| Crystal | System | Method | Remark | Mean energy of the lowest Mn d minority-channel level in the conduction band above the VB edge [eV] | Onset of the lowest minority-spin Mn d-derived states in the conduction band above the VBM [eV] | top of the lowest minority-spin Mn d level in the conduction band above the valence band edge [eV] | Occupancy of the lowest-energy minority-spin Mn d-like state in the CB [%] | Fraction on Mn of the lowest Mn d level in the minority-spin conduction band [%] |
|---|---|---|---|---|---|---|---|---|
| F-43m 3C-SiC with Mn impurities filling 3.12% of the C sites (N_Mn = 1.5×10²¹ cm⁻³) | neutral dopant array, unrelaxed cell (undoped r2SCAN lattice), site symmetry m, SOC off | HSE06 on r²SCAN geometries | not checked against measurements; another form is close in energy, and other methods may prefer it | 3.99 | 3.85 | 4.14 | 0.0 | 45 |